DFT results

## adsorbate-free Ru(101̄0), surface Ru atom (bonded to 8 Ru; level with the surface's top heavy atom; one of 8 alike)
r2SCAN on r2SCAN+rVV10 geometries results
Bader charge of Ru (ground state): -0.05 e
Bader charge of Ru (with the core hole, counting its charge): -0.31 e